DFT results

When TaW2Co [Fm-3m] is calculated with HSE06 hybrid DFT (remark: not the ground state), the density of states within about 0.2 eV of the Fermi energy is 0.368 states/eV per atom, the spin polarisation near the Fermi level is 25.21 % and the largest local spin magnetic moment μ_spin is 1.940 μ_B. We ran r2SCAN meta-GGA on Ga₂TeSe [Ima2] (-1.5% biaxial strain in the (001) plane) and found that its atomic volume is 26 Å^3/atom. We ran HSE06 hybrid DFT on TaIr₂ [Fd3̄m] (remark: without LO-TO splitting) and found that its highest-frequency Γ mode without LO–TO splitting is 292 1/cm. We ran r2SCAN0 on CsPdC₂N₂Br [I4/mmm] (at 2 GPa) and found that its calculated E_g is 3.5 eV. We ran revTPSS on LiHf₂Cl₆ [P3̄1m] (at 1.5 GPa) and found that its density of states within about 0.2 eV of the Fermi energy is 0.761 states/eV per atom. We ran r2SCAN meta-GGA on Ca₂PbBr₆ [P3̄1m] and found that its calculated E_g (direct) is 4.107 eV. We ran DFT-LDA on Cu₂CdSnSeS₃ [P1] (remark: doubtful: it includes the strain energy of another functional's geometry) and found that its formation energy from the elements is -0.4 eV atom⁻¹. We ran DFT (PBEsol) on Ti₅Pb₄ [I4/mmm] (on the lattice of Ti5In4) and found that its density of states within about 0.2 eV of the Fermi energy is 0.940 states/eV per atom, its spin polarisation near the Fermi level is -4.67 % and its largest local spin magnetic moment μ_spin is 0.289 μ_B. When In2B2NAs3 [Amm2] is calculated with DFT (PBEsol) (remark: doubtful), the density of states within about 0.2 eV of the Fermi energy is 0.395 states/eV per atom. We ran DFT (PBEsol) on VW₇ [P4/mmm] (remark: without LO-TO splitting) and found that its highest-frequency Γ mode without LO–TO splitting is 283 1/cm. We ran SevenNet-l3i5 (machine-learned potential) on HgTa₂O₆ [P4₂/mnm] and found that its atomic volume is 13 Å^3/atom. When C₂H₁₂Ga₂N₂ [P2₁/c] (at 8 GPa) is calculated with r2SCAN+D3(BJ) (remark: doubtful), the electron effective mass m* is 1.17 m₀.